First-principles data

| crystal | space group | method | remark | energy of mixing from In3Ga3N5As and In3Al3N5As in the Cm structure [meV/atom] |
|---|---|---|---|---|
| In3Al2GaN5As | No. 8 | BLYP | doubtful: it includes the strain energy of another functional's geometry | -9.793 |